| crystal | space group | system | theory | remark | energy of formation [eV] |
|---|---|---|---|---|---|
| MgZrGa6 | P4/mmm | neutral Mg on the Ga site (site 1 of 2), 32-atom supercell, referenced to the pure elements | HSE | doubtful: it includes the strain energy of another functional's geometry | 0.07 |
| Pb2Se5 | P1 | neutral vacancy on the Se sublattice (site 4 of 5), supercell of 35 atoms, under lead-rich conditions | LDA | doubtful: it includes the strain energy of another functional's geometry | 0.19 |
| SbTeCl | - | neutral Te-on-Cl antisite in a sheet, 36-atom cell, from the pure elements | LDA | doubtful: it includes the strain energy of another functional's geometry | 2.06 |
| InAl5P3Sb3 | P3m1 | neutral vacancy on the P sublattice (site 1 of 3), 48-atom supercell, referenced to the pure elements | BEEF-vdW | doubtful | 2.85 |